Calculated properties

a Si dangling bond (backed by two Ge and one Si) with added NH2 near the interface of HfO2/SiO2 on Si0.75Ge0.25(001) strained to Si (0.6 Å into the Si0.75Ge0.25 from interface 4, the lower (001) face of Si0.75Ge0.25 against SiO2) was studied in hybrid DFT (HSE06) (remark: one site in one model; the site was built around H, so may be tight; a lower structure may be missing; the passivant also bonds to other atoms; not checked against measurements), where its binding energy (positive if bound) relative to a free NH2 radical, charge 0 before and after equals 3.22 eV, its binding energy (positive if bound) relative to a free NH2 radical (Fermi level at the VBM of Si0.75Ge0.25) equals 3.22 eV, its binding energy (positive if bound) relative to a free NH2 radical (Fermi level at mid-gap of Si0.75Ge0.25) equals 3.22 eV and its binding energy (positive if bound) relative to a free NH2 radical (Fermi level at the CBM of Si0.75Ge0.25) equals 2.79 eV.